Crystal & Space group & Case & Theory & Remark & E$_{surf}$ [J m⁻²] \\
\hline
LuTiTaO$_{6}$ & Pnc2, #30 & (001) surface & DFT (r2SCAN) & - & 1.3 \\
ScTiRu$_{2}$ & Fm-3m, #225 & (331) surface & DFT-PBEsol & - & 2.6 \\
YPb$_{3}$ & Pm-3m, #221 & (221) surface & DFT (r2SCAN) & - & 0.5 \\
Ni$_{2}$ErP$_{2}$ & I4/mmm & (103) surface plane, ISPIN = 1 & DFT (r2SCAN) & - & 1.1 \\
Co2AlRh3Se2S6 & R-3m & (01-12) surface & r2SCAN+rVV10 & may be polar & 1.0 \\
CaLa$_{3}$Te$_{4}$ & Pm-3m, #221 & (100) surface & DFT (r2SCAN) & - & 0.5 \\
Fe3Si & Pm-3n & (221) surface & DFT (r2SCAN) & - & 2.3 \\
Zn3Sn2P4Te & I-4m2 & (001) surface & r2SCAN+rVV10 & - & 0.8 \\
V$_{2}$H & C2/m, #12 & (001) surface, same facet, different termination & DFT (r2SCAN) & - & 2.0 \\
Rb$_{2}$Si$_{4}$O$_{9}$ & P6$_{3}$/m, #176 & (11-20) surface & DFT (r2SCAN) & may be polar & 1.5 \\
CsNaY2In(O2)F9 & Amm2 & (010) surface & r2SCAN+rVV10 & - & 0.6 \\
InPb2Bi & P-6m2 & (21-30) surface & r2SCAN+rVV10 & - & 0.5 \\
BaAg$_{4}$Cd & Cmmm, #65 & (110) surface & DFT-PBEsol & - & 0.7 \\
YSb3Se6 & P21/c & (012) surface & DFT (r2SCAN) & may be polar & 0.3 \\
YBiO2Se & Cmcm & (010) surface & DFT (r2SCAN) & may be polar & 1.8 \\
Mn$_{2}$Pd$_{5}$Sn & Pbam, #55 & (031) surface & DFT (r2SCAN) & - & 1.4 \\